compound & symmetry & system & theory & remark & formation energy [eV] \\
\hline
Ga$_6$P$_4$SbAs & C222, No. 21 & neutral point defect $\mathrm{P_{Ga}}$ (next to 4 P), 48-atom cell, from the pure elements & HSE06 & - & 3.2 \\
Cd$_2$MgSeTe$_2$ & P3m1, No. 156 & neutral point defect $\mathrm{V_{Te}}$ (site 1 of 4), 36-atom cell, from the pure elements & SCAN+rVV10 & doubtful: it includes the strain energy of another functional's geometry & 3.4 \\
hexagonal Ni$_3$N & - & neutral point defect $\mathrm{N_{i}}$, 24-atom cell, N-rich & LDA & doubtful: it includes the strain energy of another functional's geometry & 0.6 \\
Sn$_2$TeSe$_6$ & - & neutral point defect $\mathrm{Te_{Sn}}$ in a sheet, 27-atom cell, from the pure elements & HSE06 & - & 1.5 \\
CdAg$_2$GeTe$_4$ & I$\bar{4}$, No. 82 & neutral point defect $\mathrm{Ge_{Cd}}$, 32-atom cell, from the pure elements & MACE-MPA-0+D3(BJ) (machine-learned potential) & doubtful & 1.1 \\
Mg3La4Zn & P4/mmm & neutral La vacancy (8-fold site), 32-atom cell, from the pure elements & LDA & doubtful: it includes the strain energy of another functional's geometry & 1.8 \\
Pt$_3$Ba & C2/m, No. 12 & neutral point defect $\mathrm{V_{Pt}}$ (site 2 of 3), 36-atom cell, Pt-rich & r2SCAN & - & 0.5 \\
ZnCuAgY$_3$Mg$_3$ & P$\bar{6}$, No. 174 & neutral point defect $\mathrm{Ag_{Y}}$, 27-atom cell, from the pure elements & r2SCAN & - & 1.4 \\